Computed values

| Formula | Space group | Case | Theory | Ordering energy ΔE_ord from a machine-learned interatomic potential, in cells optimised with that potential and not with DFT [meV per atom] |
|---|---|---|---|---|
| Cs2Cd5SnSe8 | C2/c | pair: Cd Sn | a learned potential, in random cells that it relaxed and DFT didn't | 78 |
| Rh8ZnSi3 | Pm | pair: Si Zn | a learned potential, in random cells that it relaxed and DFT didn't | 1 |